{"compound": "ZrNi3Si2", "space_group": "P6/mmm", "system": "Ti substituting for Zr, 1 in 6", "method": "DFT-PBEsol", "N(E) within ~0.4 eV of EF [states/eV per atom]": 0.820, "near-EF spin polarization [%]": -1.94, "total spin moment ms of the cell [μ_B]": 4.84, "maximum spin magnetic moment on a single atom [μ_B]": 0.658}
{"compound": "Al5BN3As3", "space_group": "P3m1", "system": "neutral nitrogen monovacancy (site 1 of 3), 48-atom cell", "method": "DFT (LDA)", "N(E) within ~0.4 eV of EF [states/eV per atom]": 0.138}
{"compound": "TaC", "space_group": "P63/mmc", "system": "substitutional molybdenum impurity at the tantalum site, 1 in 18", "method": "DFT (r2SCAN)", "N(E) within ~0.4 eV of EF [states/eV per atom]": 0.372}
{"compound": "PtSTe", "space_group": "P21/m", "system": "neutral antisite sulfur on the platinum sublattice, 24-atom cell", "method": "WC", "N(E) within ~0.4 eV of EF [states/eV per atom]": 0.316}
{"compound": "WReS4", "space_group": "P-1", "method": "TM", "N(E) within ~0.4 eV of EF [states/eV per atom]": 0.305}
{"compound": "Al6TaTi5", "space_group": "Cmmm", "system": "substitutional zirconium impurity at the titanium site (next to 8 Al, 1 Ta and 3 Ti), 1 in 15", "method": "mBEEF", "N(E) within ~0.4 eV of EF [states/eV per atom]": 0.699}
{"compound": "Al8Pt", "space_group": "I4/mmm", "method": "DFT-PBEsol", "N(E) within ~0.4 eV of EF [states/eV per atom]": 0.381}
{"compound": "CuBa2GeSi2", "space_group": "Fmmm", "system": "neutral silicon monovacancy, 24-atom cell", "method": "hybrid DFT (HSE06)", "N(E) within ~0.4 eV of EF [states/eV per atom]": 0.326}
{"compound": "VWCr2", "space_group": "P4/mmm", "system": "neutral V vacancy, 32-atom cell", "method": "r2SCAN+SOC", "N(E) within ~0.4 eV of EF [states/eV per atom]": 0.774}
{"compound": "W2TiVO8", "space_group": "P2/m", "system": "neutral O vacancy (next to 2 V and 1 W), 24-atom cell", "method": "OFR2", "remark": "not the ground state", "N(E) within ~0.4 eV of EF [states/eV per atom]": 0.392, "near-EF spin polarization [%]": 17.25, "total spin moment ms of the cell [μ_B]": 5.557, "maximum spin magnetic moment on a single atom [μ_B]": 1.978}
{"compound": "Nb2Si3C5", "space_group": "P3m1", "system": "Sb substituting for Si (site 3 of 3), 16.7% Sb", "method": "hybrid DFT (HSE06)", "N(E) within ~0.4 eV of EF [states/eV per atom]": 0.216}
{"compound": "In6Ir", "space_group": "P4/mmm", "system": "substitutional magnesium impurity at the indium site (site 1 of 3), 1 in 24", "method": "DFT (r2SCAN)", "N(E) within ~0.4 eV of EF [states/eV per atom]": 0.404}